{"formula": "VW2Si6", "sg": "C222", "case": "(001) surface, 12.9 Å film", "xc": "DFT (r2SCAN)", "workfunction [eV]": 4.31}